* CaFeCoSi₂ (I4̄m2): r2SCAN meta-GGA net magnetic moment 0.0 μB per atom
* Ca2Mg3Sn4 (Cmce): r2SCAN meta-GGA states at Fermi level with spin-orbit coupling 0.55 per eV per atom